silicon, defect pair of an interstitial F atom and an interstitial C atom, charge state -1, Cs symmetry by DFT-r2SCAN (remark: further local modes may be missing) -> ⟨d(C–Si)⟩ (defect C, 3 neighbors, 64-site cell, 1 k-point) 1.790 angstrom, d(F–Si) at the defect (64-atom host supercell, 1 k-point) 1.661 angstrom, total magnetic moment (spin contribution) 0 Bohr magnetons
CHCHCO/Cu(111) by rev-vdW-DF2 -> net atoms-in-molecules (AIM) charge of the adsorbate -0.59 e, Δφ on adsorption at 0.9 nm² per adsorbate -0.08 eV, top harmonic vibrational frequency of the adsorbed species 2996 cm-1
gaseous GeCl2(OtBu)⁻, singlet, anion of: (tert-butoxo)dichlorogermanium by ωB97X-D3(BJ) -> Ge–Cl distance (center to ligand) 2.341 angstrom, Ge–O distance 1.822 angstrom, angle between two Ge–Cl bonds 96 degrees, smallest Cl–Ge–O bond angle 100 degrees, largest Cl–Ge–O bond angle 101 degrees
tetragonal AlTiN2 [#141], Pt-on-N substitution, ordered phase of the alloy by DFT-r2SCAN (remark: not checked against measurements) -> dissolution energy of Pt with bulk Pt and N2 as reference states 8.51 eV
non-crystalline SiO2 with 4.1 surface OH groups per square nanometer, reaction O-[C3H9Si]* + Mo(NtBu)2(NMe2)2 → O-Mo(NtBu)2(NMe2)* + [C3H9Si]NMe2 (Mo(NtBu)2(NMe2)2 = bis(tert-butylimido)bis(dimethylamido)molybdenum) at a full inhibitor layer of (dimethylamino)trimethylsilane (bound by SiMe3(NMe2) + H* → SiC3H9* + C2H7N; 2.8 per nm²), less one molecule per cell,, 1.45 nm² surface unit cell by HSE06-D3(BJ)//r2SCAN+rVV10 (remark: not checked against measurements; an unconfirmed saddle; one patch of a glass that a learned potential made; the slab has a lower form) -> TS energy relative to separated reactants 1.48 eV, activation energy from the adsorbed state 2.32 eV
gas-phase ion-pair formation e⁻ + SiMe2Br2 → SiMeBr2⁺ + CH3⁻ + e⁻ by r2SCAN-D4//ωB97X-D3(BJ) (remark: not checked against measurements) -> thermochemical threshold at 0 K 10.93 eV
aqueous etch step in which HF2⁻ breaks the Si-O bond of the Zr-silicate cluster Si(OH)3-OZr(OH)3, associative attack at 1 molar etchant, with 3 more water molecules included explicitly by ωB97M-V/SMD//B3LYP-D4 (remark: this method missed its lab check; includes the metal's uptake of water; the metal may hold too few waters; forms with a further bridge, which can be much lower, were left out) -> electronic complexation energy (reactant complex minus separated reactants) -143.1 kJ/mol, electronic energy of TS1 (Si–F bond formation) relative to the isolated reactants -112.4 kJ/mol, first-intermediate (adduct) electronic energy relative to the free reactants -121.5 kJ/mol, ΔE(TS2, H transfer) relative to separated reactants -94.1 kJ/mol, electronic energy of the second intermediate (adduct) relative to the isolated reactants -119.2 kJ/mol, electronic energy of TS3 (Si-O bond cleavage) relative to the separated reactants -108.7 kJ/mol
two-atom system of uncharged Y and Pb in free space, lowest electronic state found, head-on collision, vs. center-of-mass energy by scalar-relativistic ωB97M-V (remark: not checked against measurements; lacks spin-orbit coupling, which matters here) -> distance of closest approach at 1 eV 2.248 angstrom, distance of closest approach at 3 eV 2.098 angstrom, distance of closest approach at 10 eV 1.853 angstrom, distance of closest approach at 30 eV 1.581 angstrom, distance of closest approach at 100 eV 1.262 angstrom